Calculations on the reaction La(tfac)* + 2 F* → La vacancy + LaF2(tfac)(g) (tfac = trifluoroacetylacetonate) at a top La atom (originally bonded to 9 F) on LaF3 (0001) (simulation cell with a 1.33 nm² cross-section parallel to the surface) with rev-vdW-DF2//r2SCAN+rVV10 (remark: not checked against measurements) yield an energy required for desorption of the etch product of 5.04 eV. Calculations on the reaction FeCl2(py)* → FeCl2(py)(g) (py = pyridine) at the added Fe atom (originally bonded to 4 Fe) on Fe(110) + adatom (simulation cell with a 1.44 nm² cross-section parallel to the surface) with rev-vdW-DF2//r2SCAN+rVV10 (remark: not checked against measurements; a state may be metastable) yield an energy required for desorption of the etch product of 5.06 eV. With RPBE//r2SCAN+rVV10, we obtain for the reaction Hf(tfac)3* + F* → Hf vacancy + HfF(tfac)3(g) (tfac = trifluoroacetylacetonate) at a top Hf atom (originally bonded to 6 F) on HfF4 (100) (simulation cell with a 1.52 nm² cross-section parallel to the surface) (remark: not checked against measurements; a state may be metastable; crowded by its periodic images) an energy required for desorption of the etch product of -1.90 eV. With rev-vdW-DF2//r2SCAN+rVV10, we obtain for the reaction Sn(TMEDA)* + 4 F* → Sn vacancy + SnF4(TMEDA)(g) (TMEDA = tetramethylethylenediamine) at a top Sn atom (originally bonded to 5 O and 1 F) on fluorinated rutile SnO2(110), with 9.3 F per nm² (1.29 nm² cell) (remark: not checked against measurements; a state may be metastable; its electronic state is in doubt; sensitive to the slab's thickness) an energy required for desorption of the etch product of 2.59 eV. Calculations on the reaction Zr(OCH3)* + 3 F* → Zr vacancy + ZrF3(OCH3)(g) at a top Zr atom (originally bonded to 6 F) on amorphous ZrF4 (1.39 nm² cell) with RPBE//r2SCAN+rVV10 (remark: not checked against measurements; one site of one small amorphous model) yield an energy required for desorption of the etch product of 1.60 eV. With RPBE//r2SCAN+rVV10, we obtain for the reaction Sc(NMe2)* + 2 F* → Sc vacancy + ScF2(NMe2)(g) at a top Sc atom (originally bonded to 6 F) on sixfold-coordinated site on ScF3(100) (simulation cell with a 1.62 nm² cross-section parallel to the surface) (remark: not checked against measurements; includes a rearrangement of the surface; the vacancy's form may be peculiar to r2SCAN+rVV10) an energy required for desorption of the etch product of 3.68 eV. Calculations on the reaction Zr(NMe2)4* → Zr vacancy + Zr(NMe2)4(g) at a top Zr atom (originally bonded to 6 F; already out on the surface, 6.4 Å from its lattice site) on F-terminated m-ZrO2(-111) (18.0 F nm⁻²) (1.33 nm² cell of a rebuilt version of the surface) with RPBE//r2SCAN+rVV10 (remark: not checked against measurements; includes a rearrangement of the surface; the surface has many rebuilt forms, and lower ones may exist; the surface is metastable, as it has a lower form) yield an energy required for desorption of the etch product of -0.81 eV. Calculations on the reaction Al(Me2amd)3* → Al vacancy + Al(Me2amd)3(g) (Me2amd = N,N'-dimethylacetamidinate) at a top Al atom (originally bonded to 6 F) on six-coordinate site of α-AlF3(01-12) (simulation cell with a 1.92 nm² cross-section parallel to the surface) with HSE06-D3(BJ)//r2SCAN+rVV10 (remark: not checked against measurements; a state may be metastable) yield an energy required for desorption of the etch product of 4.05 eV. Calculations on the reaction Ca(py)* + 2 F* → Ca vacancy + CaF2(py)(g) (py = pyridine) at a top Ca atom (originally bonded to 7 F) on CaF2 (111) (simulation cell with a 1.52 nm² cross-section parallel to the surface) with r2SCAN+rVV10 (remark: not checked against measurements) yield an energy required for desorption of the etch product of 6.15 eV. Calculations on the reaction FeCl3* → Fe vacancy + FeCl3(g) at a top Fe atom (originally bonded to 5 F) on fivefold site of FeF3(01-12) (simulation cell with a 1.33 nm² cross-section parallel to the surface) with r2SCAN+rVV10 (remark: not checked against measurements; a state may be metastable) yield an energy required for desorption of the etch product of 2.76 eV. With RPBE//r2SCAN+rVV10, we obtain for the reaction Al(PEt3)2* + 3 F* → Al vacancy + AlF3(PEt3)2(g) at a top Al atom (originally bonded to 3 O and 3 F) on fluorinated α-Al2O3(0001), with 15.3 F per nm² (1.37 nm² cell) (remark: not checked against measurements; a state may be metastable) an energy required for desorption of the etch product of -0.60 eV. With rev-vdW-DF2//r2SCAN+rVV10, we obtain for the reaction Mn(CH3CN)* + 2 Cl* → Mn vacancy + MnCl2(CH3CN)(g) at a top Mn atom (originally bonded to 5 Cl) on MnCl2 (10-14) (simulation cell with a 1.58 nm² cross-section parallel to the surface) (remark: not checked against measurements) an energy required for desorption of the etch product of 2.29 eV.